Within MACE-MPA-0 (machine-learned potential), tetragonal MnAg₃S₄ in I-42m is found to have a GH of 10.88 GPa, a Hill Young's modulus EH of 30.62 GPa, an elastic stiffness c11 of 65.79 GPa, an elastic stiffness c12 of 52.39 GPa, an elastic stiffness c13 of 50.31 GPa and an elastic stiffness c33 of 61.40 GPa.

Within PBEsol, MgZn2Se3 in I-4m2 is found to have a formation energy from the elements of -0.8 eV/atom.